Computed values

formula; symmetry; functional; result
GaFe2Ca; Pmma; r²SCAN; "plasma frequency 3.85 eV; rms Fermi velocity 4.02 ×10⁵ m/s; resistivity times mean free path 17.1 ×10⁻¹⁶ Ω m²; lowest plasma frequency 3.61 eV; highest plasma frequency 4.04 eV; resistivity times mean free path along best axis 14.0 ×10⁻¹⁶ Ω m²"
Al3CoTi3Si2; P-62m; r²SCAN; "interband ε2 (3 eV) 16; interband ε2 (5 eV) 12"
MoZnTeO6; P21212; HSE06; "theoretical least direct gap 4.26 eV; theoretical band gap with spin-orbit coupling 4.10 eV; theoretical least direct gap with spin-orbit coupling 4.23 eV"
Sr3B2Se6; C2/c; r²SCAN+rVV10 shifted to the HSE06 gap; "refractive index at 589 nm (at 41° from a) 2.17; refractive index at 589 nm (at 28° from c) 2.43; refractive index at 589 nm (along b) 2.44"
Au2Ag5Pd5; C2/m; r²SCAN; "interband ε2 (0.5 eV) 54; interband ε2 (0.75 eV) 28; interband ε2 (1 eV) 25; interband ε2 (1.25 eV) 23; interband ε2 (1.5 eV) 20; interband ε2 (2 eV) 16"
ScZr2Zn5; I4/mmm; r²SCAN; mean interband ε2 from 800 to 2500 nm 33
Y3AsSe2; P-3m1; r²SCAN; bulk modulus 82 GPa
Cr2InTe4; Fd-3m; r²SCAN+rVV10; "electrons per atom (filled shells, In 5s) 1.2; band centre from the Fermi level (filled shells, In 5s) -6.50 eV; electrons per atom (filled shells, In 5p) 1.7; electrons per atom (filled shells, Cr 3d) 4.8; band centre from the Fermi level (filled shells, Cr 3d) -2.61 eV; electrons per atom (filled shells, Te 5s) 1.7"